DFT results

1. Mn3Co (space group Fm-3m): GGA-PBEsol (remark: doubtful) lattice parameter a 5.612 Å
2. FrSbO<sub>3</sub> (space group R-3): GGA-PBEsol lattice parameter a 5.414 Å, lattice constant c 27.19 Å
3. BaPtAl<sub>6</sub> (space group P4/mmm): r²SCAN lattice parameter a 4.399 Å, lattice constant c 8.528 Å, mass per unit volume 4.975 g cm⁻³, mean nearest-neighbour distance 2.708 Å, avg. distance from Ba to its 16 NNs 3.510 Å
4. lithium niobate-type MgTiO<sub>3</sub>, indium replacing titanium, 1 in 8: r²SCAN lattice parameter a 5.096 Å, lattice constant c 13.85 Å, mean distance between the dopant and its 3 nearest neighbours 2.082 Å, volume change per atom 1.991 %